Calculated properties

According to r2SCAN+rVV10, Pa2NiBi4 in P-4m2 has a number of 6d electrons per protactinium atom in filled states of 3.0, a number of 5f electrons per protactinium atom in filled states of 1.8, a mean energy of the filled protactinium 5f states measured from the Fermi level of -0.91 eV, a number of 3d electrons per nickel atom in filled states of 8.9, a mean energy of the filled nickel 3d states measured from the Fermi level of -2.21 eV and a number of 6s electrons per bismuth atom in filled states of 1.6.
At the r2SCAN+U+rVV10 level, CrOBr (chromium oxybromide) in Pmmn shows a number of 3d electrons per chromium atom in filled states of 4.2, an occupied Cr 3d band centre relative to the VBM of -2.87 eV, a number of 2p electrons per oxygen atom in filled states of 5.0, an occupied O 2p band centre relative to the VBM of -4.49 eV, a number of 4p electrons per bromine atom in filled states of 5.3 and an occupied Br 4p band centre relative to the VBM of -2.68 eV.